Calculated properties

When a neutral missing As atom (VAs) (site 2 of 2) in ordered AlAs0.8Sb0.2 [I-4m2, tetragonal] (30-atom cell) is calculated with DFT-PBEsol, the mean outward relaxation of the nearest neighbours around the defect is -0.276 Å and the maximum host-atom displacement is 0.336 Å.
When neutral antisite Al on the In sublattice (AlIn) in ZnAlInSe4 [I-4, tetragonal] (35-atom cell, from the pure elements) is calculated with r²SCAN+rVV10 (remark: doubtful: it includes the strain energy of another functional's geometry), the E_form is -0.73 eV.
We ran DFT-PBE on a neutral Zr vacancy in BaZrO3 [I4/mcm] (30-atom cell, from the pure elements) and found that its E_form is 16.09 eV.
When the (11-20) ordered In0.5Al0.5N surface [R3m, rhombohedral] (6.6 Å film) is calculated with PET-MAD-S 1.6 (machine-learned potential), the surface energy is 1.59 J/m2.